C14H10Hg2S2 (space group No. 2) | r2SCAN+rVV10 | enthalpy of formation: 0.25 eV per atom
Ag3VTe4 (space group Pmn21) | r2SCAN+rVV10 | enthalpy of formation: -0.09 eV per atom
Cs2Pt (space group P63/mmc) | DFT-r2SCAN | enthalpy of formation: -0.08 eV per atom
Mg3PdGa3Si2 (space group No. 189) | DFT-r2SCAN | enthalpy of formation: -0.26 eV per atom
Mg6AgIn (space group No. 187) | DFT-r2SCAN | enthalpy of formation: -0.10 eV per atom
ordered Ta1.5Nb1.5Ir (space group No. 155) | DFT-r2SCAN | enthalpy of formation: -0.52 eV per atom
CuAg2Zn8 (space group No. 12) | DFT-r2SCAN | enthalpy of formation: -0.02 eV per atom
YFe9Al2 (space group No. 127) | DFT-r2SCAN | enthalpy of formation: -0.07 eV per atom
Na3PdGa3O8 (space group No. 166) | DFT-r2SCAN | enthalpy of formation: -1.77 eV per atom
HfPdGe (space group No. 189) | DFT-r2SCAN | enthalpy of formation: -0.82 eV per atom
CaLa2Ni2 (space group No. 65) | DFT-r2SCAN | enthalpy of formation: -0.21 eV per atom
TlV2Cl6 (space group No. 12) | r2SCAN+U+rVV10 | enthalpy of formation: -1.46 eV per atom
AgAu3In (space group No. 11) | DFT-r2SCAN | enthalpy of formation: -0.11 eV per atom
CsTmO2 (space group R-3m) | DFT-r2SCAN | enthalpy of formation: -2.95 eV per atom
LiTl3Te2Se6 (space group No. 12) | r2SCAN+rVV10 | enthalpy of formation: -0.38 eV per atom
MnNiRuSn (space group No. 216) | DFT-r2SCAN | enthalpy of formation: -0.21 eV per atom